Relaxed structures from a DFT study of C on P's site at the P core of the 30° Shockley partial in GaP (F-43m)

They can include metastable forms and reference structures, such as a clean host or a free molecule. Learned potentials proposed many of the starting structures, and made any amorphous part.

The defect in the dipole's cell (CGa288P287, charge -3), relaxed in r2SCAN:
576
Lattice="20.6184 -18.908 0.9328 19.5518 18.908 -0.8187 0 0 15.4207" pbc="T T T"
P 12.015 9.041 -0.341
Ga 27.612 9.891 -0.292
P 16.533 5.892 -0.175
Ga 25.443 6.694 -0.197
P 18.744 9.034 -0.155
P 25.415 9.046 -0.199
Ga 14.258 9.82 -0.222
P 14.284 12.188 -0.195
Ga 23.203 12.978 -0.153
Ga 16.589 3.532 -0.114
Ga 23.287 3.54 -0.093
P 23.227 5.898 -0.144
Ga 18.763 6.676 -0.143
Ga 20.974 9.824 -0.149
P 20.978 12.178 -0.112
Ga 16.529 12.967 -0.123
P 23.294 15.323 -0.093
Ga 14.609 0.38 0.034
P 16.589 15.328 -0.038
Ga 18.836 16.126 -0.012
P 12.457 -0.455 0.109
Ga 12.435 -2.822 0.239
Ga 25.823 -2.745 0.23
P 28.168 -6.671 0.392
Ga 10.304 -6.051 0.443
P 10.285 -3.749 0.404
P 30.425 -3.447 0.39
Ga 6.04 -2.917 0.427
P 8.045 -6.679 0.537
Ga 30.408 -5.836 0.483
Ga 32.696 -2.699 0.829
P 5.939 -0.502 0.868
Ga 3.806 0.368 0.944
P 39.61 -0.412 1.063
Ga 37.422 0.395 1.121
P 32.865 -0.352 1.231
P 4.076 2.738 1.175
Ga 6.349 3.509 1.274
P 6.39 5.885 1.345
Ga 33.165 3.607 1.443
P 33.2 5.954 1.478
Ga 8.643 6.648 1.511
P 9.218 -0.637 1.647
P 10.986 2.68 1.633
P 30.95 2.893 1.609
Ga 28.753 6.755 1.605
P 28.735 9.098 1.616
Ga 10.893 9.855 1.561
Ga 13.208 3.514 1.735
P 13.162 5.884 1.659
P 26.558 5.91 1.723
Ga 15.397 6.673 1.739
P 15.387 9.038 1.718
Ga 24.307 9.834 1.738
P 17.729 2.746 1.835
P 24.405 2.752 1.84
Ga 19.947 3.533 1.847
Ga 26.613 3.55 1.777
P 19.888 5.892 1.792
Ga 22.111 6.681 1.784
P 22.085 9.036 1.775
Ga 17.625 9.821 1.771
P 17.64 12.183 1.806
P 24.308 12.181 1.764
Ga 19.876 12.972 1.822
P 28.884 -0.387 1.884
Ga 24.531 0.393 1.938
P 19.943 15.33 1.894
Ga 22.192 16.123 1.856
P 15.688 -0.408 1.991
P 22.321 -0.402 1.974
Ga 11.308 0.341 1.982
Ga 17.878 0.388 1.97
P 18.007 -16.143 2.125
Ga 20.237 -15.35 2.098
P 20.23 -3.545 2.105
Ga 15.763 -2.768 2.106
Ga 22.452 -2.761 2.109
P 20.297 -12.986 2.17
Ga 15.865 -12.181 2.223
Ga 22.534 -12.207 2.186
P 15.867 -9.826 2.243
P 22.551 -9.84 2.208
Ga 18.088 -9.045 2.203
P 18.066 -6.687 2.184
P 24.778 -6.694 2.226
Ga 13.614 -5.928 2.24
Ga 20.287 -5.904 2.171
P 13.564 -3.575 2.173
P 26.971 -3.535 2.2
Ga 29.203 -2.707 2.241
Ga 30.937 0.635 2.243
Ga 11.426 -9.094 2.35
Ga 24.789 -9.061 2.26
Ga 27.013 -5.899 2.293
Ga 9.207 -2.931 2.318
P 29.28 -9.87 2.397
P 11.424 -6.767 2.357
P 31.532 -6.668 2.445
Ga 6.983 -5.931 2.514
P 6.966 -3.594 2.51
Ga 33.786 -5.912 2.655
P 33.838 -3.548 2.739
Ga 36.108 -2.779 2.832
Ga 7.218 0.287 2.752
P 2.692 -0.416 2.85
Ga 0.516 0.393 2.909
P 36.329 -0.419 3.036
Ga 34.141 0.364 3.132
P 7.513 2.655 3.176
P 34.246 2.755 3.33
Ga 32.096 6.732 3.427
Ga 9.787 3.416 3.502
Ga 29.883 3.712 3.547
P 9.776 5.822 3.463
P 29.853 6.035 3.536
P 12.016 9.041 3.514
Ga 12.01 6.656 3.562
Ga 14.258 9.826 3.634
Ga 27.633 9.853 3.576
P 14.365 2.74 3.698
P 27.725 2.765 3.698
Ga 16.587 3.531 3.744
P 16.534 5.893 3.681
P 23.23 5.895 3.711
Ga 18.763 6.676 3.713
Ga 25.446 6.694 3.658
P 18.745 9.035 3.701
P 25.418 9.046 3.655
Ga 20.974 9.824 3.707
P 14.281 12.196 3.662
P 20.984 12.181 3.74
Ga 16.527 12.971 3.737
Ga 23.215 12.973 3.708
Ga 27.799 0.381 3.827
P 21.072 2.746 3.786
Ga 23.285 3.537 3.762
P 16.589 15.332 3.824
P 23.253 15.326 3.776
Ga 18.84 16.127 3.841
P 18.994 -0.4 3.911
P 25.603 -0.402 3.905
Ga 14.535 0.38 3.885
Ga 21.199 0.387 3.892
P 21.334 -16.145 4.018
Ga 23.588 -15.363 4.036
P 16.886 -3.546 4.046
Ga 19.098 -2.759 4.02
P 12.354 -0.425 3.956
Ga 16.904 -15.349 4.071
P 16.962 -12.983 4.136
P 23.646 -12.994 4.114
Ga 19.187 -12.198 4.106
P 19.199 -9.834 4.13
Ga 21.429 -9.054 4.132
P 21.41 -6.691 4.11
Ga 16.944 -5.902 4.111
Ga 23.641 -5.911 4.137
P 23.584 -3.55 4.062
Ga 12.446 -2.787 4.097
Ga 25.813 -2.753 4.094
Ga 25.896 -12.226 4.197
P 25.919 -9.848 4.2
Ga 14.753 -9.043 4.181
P 14.733 -6.691 4.168
P 28.171 -6.671 4.246
P 30.44 -3.444 4.241
P 12.542 -9.838 4.268
Ga 28.162 -9.055 4.3
Ga 10.301 -5.962 4.274
Ga 30.412 -5.835 4.336
P 10.277 -3.631 4.266
P 8.074 -6.715 4.428
Ga 5.924 -2.765 4.512
Ga 32.733 -2.731 4.673
P 6.04 -0.411 4.701
Ga 31.005 0.635 4.726
Ga 3.861 0.376 4.758
P 39.578 -0.41 4.942
Ga 37.383 0.393 5.008
P 4.085 2.744 5.019
P 33.052 -0.409 5.079
Ga 6.376 3.459 5.108
P 6.403 5.855 5.187
Ga 33.184 3.614 5.28
P 33.206 5.96 5.336
P 30.983 2.882 5.427
Ga 8.648 6.639 5.357
Ga 10.894 9.855 5.416
P 9.078 -0.565 5.504
P 10.978 2.675 5.497
P 13.161 5.884 5.515
Ga 28.754 6.757 5.493
P 28.74 9.095 5.499
Ga 13.193 3.51 5.592
Ga 26.604 3.555 5.614
P 19.888 5.891 5.648
P 26.555 5.915 5.581
Ga 15.395 6.673 5.593
Ga 22.111 6.68 5.638
P 15.388 9.038 5.572
P 22.085 9.036 5.631
Ga 17.625 9.82 5.626
Ga 24.308 9.829 5.595
P 24.305 12.179 5.626
P 29.061 -0.337 5.73
P 17.725 2.748 5.693
P 24.397 2.751 5.697
Ga 19.945 3.532 5.704
P 17.646 12.181 5.659
Ga 19.883 12.97 5.678
Ga 22.174 16.131 5.732
P 15.656 -0.4 5.837
P 22.297 -0.405 5.844
Ga 17.856 0.389 5.819
Ga 24.498 0.392 5.818
P 19.937 15.329 5.754
Ga 11.158 0.312 5.865
P 17.999 -16.144 5.984
Ga 20.231 -15.351 5.955
P 20.296 -12.986 6.026
Ga 22.533 -12.204 6.041
P 18.061 -6.683 6.045
Ga 20.283 -5.904 6.03
P 13.558 -3.552 6.039
P 20.22 -3.545 5.966
Ga 15.757 -2.759 5.966
Ga 22.442 -2.762 5.968
Ga 15.868 -12.174 6.078
P 15.866 -9.82 6.104
P 22.553 -9.837 6.063
Ga 24.793 -9.056 6.113
Ga 18.086 -9.041 6.062
P 24.786 -6.687 6.079
Ga 13.605 -5.905 6.097
Ga 27.024 -5.888 6.146
P 26.993 -3.518 6.052
Ga 29.232 -2.675 6.089
P 29.282 -9.877 6.249
Ga 11.418 -9.059 6.204
P 11.405 -6.72 6.2
Ga 9.169 -2.768 6.202
P 31.531 -6.667 6.302
Ga 6.969 -5.921 6.378
P 6.97 -3.586 6.44
Ga 33.784 -5.909 6.52
P 33.834 -3.544 6.617
Ga 36.104 -2.768 6.699
P 2.74 -0.408 6.68
Ga 7.308 0.301 6.723
Ga 0.556 0.393 6.749
P 36.268 -0.403 6.933
Ga 34.06 0.421 7.052
P 7.507 2.682 7.06
P 34.236 2.786 7.194
P 9.778 5.833 7.32
Ga 32.088 6.739 7.282
Ga 9.777 3.431 7.353
Ga 29.889 3.61 7.387
P 29.869 5.968 7.393
Ga 12.01 6.66 7.417
P 12.018 9.044 7.369
Ga 27.626 9.873 7.438
P 27.707 2.782 7.545
P 16.531 5.894 7.536
Ga 25.442 6.694 7.517
P 25.417 9.048 7.514
Ga 14.262 9.824 7.489
P 14.29 12.192 7.516
Ga 27.875 0.428 7.621
P 14.357 2.741 7.554
P 21.068 2.745 7.645
Ga 16.578 3.531 7.6
Ga 23.284 3.539 7.62
P 23.225 5.896 7.568
Ga 18.761 6.676 7.569
P 18.744 9.036 7.557
Ga 20.975 9.825 7.564
P 20.985 12.183 7.599
Ga 16.536 12.971 7.59
Ga 23.216 12.976 7.575
P 23.251 15.33 7.644
P 25.663 -0.39 7.731
Ga 14.51 0.379 7.745
P 16.607 15.331 7.676
Ga 18.86 16.128 7.708
P 12.33 -0.414 7.817
P 18.961 -0.4 7.773
Ga 21.172 0.386 7.756
P 21.344 -16.144 7.867
Ga 23.594 -15.36 7.882
Ga 16.907 -15.346 7.931
P 16.868 -3.54 7.912
P 23.593 -3.544 7.912
Ga 19.083 -2.758 7.881
Ga 25.823 -2.745 7.94
P 16.964 -12.982 7.992
P 23.65 -12.992 7.965
Ga 19.189 -12.198 7.962
Ga 25.904 -12.234 8.035
P 25.922 -9.854 8.049
P 19.203 -9.835 7.984
Ga 21.432 -9.053 7.987
Ga 14.743 -9.035 8.039
P 14.716 -6.68 8.028
P 21.415 -6.69 7.963
Ga 16.932 -5.898 7.97
Ga 23.646 -5.906 7.989
Ga 12.422 -2.768 7.966
P 12.525 -9.818 8.127
P 28.169 -6.675 8.101
Ga 10.288 -5.926 8.132
P 10.249 -3.599 8.124
P 30.427 -3.448 8.1
Ga 28.163 -9.059 8.151
Ga 30.409 -5.838 8.193
P 8.068 -6.701 8.287
Ga 5.923 -2.768 8.446
Ga 32.699 -2.701 8.539
P 6.027 -0.405 8.595
Ga 3.856 0.384 8.623
P 39.635 -0.411 8.791
Ga 37.44 0.392 8.841
P 32.866 -0.354 8.942
P 4.079 2.753 8.874
Ga 6.36 3.495 8.961
P 6.396 5.879 9.046
Ga 33.166 3.607 9.153
P 33.202 5.955 9.187
Ga 8.647 6.645 9.212
P 30.951 2.893 9.32
Ga 28.754 6.769 9.328
Ga 10.895 9.855 9.271
P 10.969 2.683 9.353
Ga 13.185 3.512 9.447
P 13.159 5.885 9.372
P 26.56 5.918 9.437
Ga 15.393 6.673 9.45
P 15.388 9.039 9.43
P 28.731 9.115 9.356
P 9.071 -0.561 9.508
P 17.715 2.745 9.549
Ga 26.614 3.556 9.488
P 19.884 5.889 9.504
Ga 22.108 6.68 9.496
P 22.084 9.036 9.488
Ga 17.626 9.823 9.483
Ga 24.306 9.837 9.453
P 17.647 12.186 9.518
P 24.306 12.184 9.49
Ga 19.886 12.976 9.539
P 28.886 -0.388 9.592
Ga 24.531 0.395 9.647
P 24.406 2.754 9.551
Ga 19.937 3.53 9.56
P 19.961 15.336 9.626
Ga 22.216 16.13 9.622
P 15.609 -0.398 9.715
P 22.321 -0.402 9.682
Ga 11.149 0.325 9.735
Ga 17.823 0.386 9.686
P 18.014 -16.145 9.836
Ga 20.244 -15.353 9.808
P 20.228 -3.545 9.814
Ga 15.727 -2.756 9.834
Ga 22.451 -2.76 9.819
P 20.302 -12.989 9.88
Ga 15.866 -12.179 9.932
Ga 22.538 -12.208 9.896
P 22.554 -9.842 9.918
Ga 18.088 -9.044 9.913
P 18.065 -6.686 9.892
P 24.78 -6.695 9.932
Ga 20.287 -5.905 9.881
P 13.518 -3.54 9.918
P 26.972 -3.536 9.908
Ga 29.205 -2.707 9.949
P 15.868 -9.824 9.951
Ga 24.791 -9.062 9.962
Ga 13.587 -5.893 9.96
Ga 27.015 -5.9 10.001
Ga 30.938 0.635 9.951
P 29.282 -9.872 10.106
Ga 11.403 -9.023 10.067
P 11.376 -6.674 10.077
Ga 9.151 -2.783 10.089
P 31.534 -6.668 10.156
Ga 6.977 -5.918 10.248
Ga 33.788 -5.912 10.365
P 6.963 -3.592 10.368
P 33.842 -3.548 10.448
Ga 36.112 -2.78 10.541
P 2.776 -0.407 10.57
Ga 7.253 0.331 10.573
Ga 0.574 0.389 10.63
P 36.333 -0.42 10.747
Ga 34.144 0.362 10.841
P 7.477 2.701 10.914
P 34.25 2.753 11.037
Ga 32.094 6.742 11.127
Ga 9.755 3.424 11.202
P 9.771 5.828 11.179
P 29.855 6.034 11.249
P 12.015 9.04 11.226
Ga 29.885 3.711 11.257
Ga 12.005 6.653 11.273
Ga 14.257 9.824 11.345
Ga 27.622 9.905 11.311
P 14.342 2.731 11.412
P 27.727 2.765 11.407
P 16.526 5.886 11.393
P 23.232 5.9 11.421
Ga 18.758 6.673 11.425
Ga 25.448 6.706 11.37
P 18.745 9.033 11.412
P 25.421 9.059 11.37
Ga 20.976 9.827 11.421
P 14.281 12.195 11.373
Ga 16.527 12.971 11.447
Ga 23.217 12.985 11.444
Ga 27.8 0.382 11.535
P 21.073 2.747 11.495
Ga 16.572 3.522 11.459
Ga 23.286 3.541 11.472
P 20.988 12.183 11.455
P 16.586 15.332 11.536
P 23.313 15.335 11.531
P 18.99 -0.401 11.606
P 25.606 -0.402 11.612
Ga 14.454 0.371 11.639
Ga 21.196 0.388 11.595
Ga 18.835 16.127 11.556
P 21.346 -16.146 11.728
Ga 23.596 -15.365 11.744
Ga 19.096 -2.759 11.727
P 12.235 -0.421 11.74
Ga 16.908 -15.351 11.779
P 16.966 -12.986 11.843
P 23.651 -12.995 11.826
Ga 19.191 -12.2 11.814
P 19.203 -9.837 11.837
Ga 21.432 -9.056 11.841
P 21.413 -6.693 11.817
Ga 16.94 -5.903 11.817
Ga 23.644 -5.913 11.844
P 23.587 -3.552 11.768
P 16.884 -3.546 11.75
Ga 25.815 -2.754 11.802
Ga 25.897 -12.216 11.89
P 25.919 -9.841 11.905
Ga 14.752 -9.039 11.886
P 14.727 -6.688 11.868
Ga 12.369 -2.773 11.859
P 12.537 -9.825 11.959
Ga 28.163 -9.053 12.006
P 28.172 -6.67 11.955
Ga 10.243 -5.872 12.021
Ga 30.413 -5.835 12.045
P 30.44 -3.444 11.95
P 10.157 -3.518 12.089
P 8.038 -6.657 12.192
Ga 32.732 -2.732 12.381
Ga 31.004 0.632 12.432
Ga 6.07 -2.896 12.528
P 6.136 -0.472 12.492
Ga 3.937 0.36 12.512
P 39.592 -0.41 12.645
Ga 37.393 0.394 12.713
P 4.092 2.741 12.735
P 33.05 -0.41 12.786
Ga 6.349 3.532 12.813
P 6.392 5.902 12.9
Ga 33.185 3.613 12.983
P 33.208 5.958 13.032
P 30.986 2.878 13.135
Ga 8.645 6.654 13.068
Ga 10.894 9.858 13.126
P 10.924 2.642 13.221
P 13.143 5.861 13.229
Ga 28.752 6.759 13.202
P 28.739 9.097 13.206
Ga 13.169 3.48 13.306
Ga 26.605 3.556 13.323
P 26.555 5.915 13.29
Ga 15.383 6.658 13.304
Ga 22.118 6.694 13.348
P 15.38 9.027 13.282
P 22.101 9.054 13.342
Ga 17.619 9.813 13.336
Ga 24.327 9.87 13.307
P 24.347 12.224 13.346
P 29.061 -0.337 13.439
P 17.73 2.748 13.399
P 24.399 2.752 13.405
Ga 19.95 3.537 13.412
P 19.894 5.898 13.357
P 17.639 12.174 13.369
Ga 19.875 12.966 13.389
Ga 22.167 16.109 13.448
P 15.679 -0.409 13.53
P 22.302 -0.406 13.545
Ga 17.873 0.389 13.517
Ga 24.502 0.392 13.523
P 19.926 15.325 13.467
P 18.003 -16.143 13.694
Ga 20.237 -15.353 13.665
P 20.298 -12.987 13.736
P 18.065 -6.687 13.746
Ga 20.286 -5.906 13.736
P 13.564 -3.572 13.737
P 20.227 -3.547 13.668
Ga 15.762 -2.768 13.672
Ga 22.448 -2.763 13.674
Ga 11.124 0.303 13.732
Ga 15.871 -12.177 13.782
Ga 22.536 -12.206 13.752
P 15.87 -9.824 13.804
P 22.554 -9.838 13.774
Ga 24.793 -9.056 13.822
Ga 18.089 -9.045 13.767
P 24.786 -6.687 13.789
Ga 13.603 -5.925 13.803
P 26.994 -3.518 13.762
Ga 29.232 -2.675 13.798
Ga 11.419 -9.066 13.899
P 11.401 -6.732 13.889
Ga 27.024 -5.887 13.856
P 29.281 -9.867 13.962
P 31.53 -6.665 14.012
Ga 6.956 -5.631 14.113
Ga 8.867 -2.993 14.113
Ga 33.783 -5.909 14.229
C 6.962 -3.62 14.168
P 33.828 -3.544 14.326
Ga 36.093 -2.767 14.405
P 2.74 -0.42 14.395
Ga 0.557 0.393 14.456
Ga 7.075 0.408 14.478
P 36.262 -0.401 14.633
P 9.124 -0.663 14.788
Ga 34.056 0.423 14.757
P 7.463 2.741 14.764
P 34.234 2.789 14.902
P 9.768 5.839 15.034
Ga 32.093 6.721 14.981
Ga 9.758 3.445 15.072
Ga 29.89 3.603 15.093
P 29.871 5.958 15.094
Ga 12.006 6.657 15.129
Ga 27.875 0.425 15.331
P 14.368 2.732 15.262
P 27.706 2.778 15.253
P 25.661 -0.391 15.44
P 21.074 2.746 15.352
P 18.985 -0.402 15.469
Ga 21.188 0.386 15.459
P 21.343 -16.145 15.581
Ga 23.596 -15.369 15.6
Ga 16.905 -15.344 15.639
P 16.889 -3.55 15.607
P 23.593 -3.545 15.622
Ga 19.099 -2.76 15.584
P 16.962 -12.98 15.7
P 23.649 -12.997 15.679
Ga 19.188 -12.198 15.671
P 19.203 -9.834 15.693
Ga 14.75 -9.052 15.742
Ga 21.432 -9.053 15.697
P 14.73 -6.699 15.725
P 21.415 -6.689 15.672
Ga 16.942 -5.908 15.673
Ga 23.646 -5.907 15.7
Ga 25.895 -12.221 15.756
P 12.535 -9.842 15.816
P 25.918 -9.845 15.765
Ga 28.16 -9.054 15.864
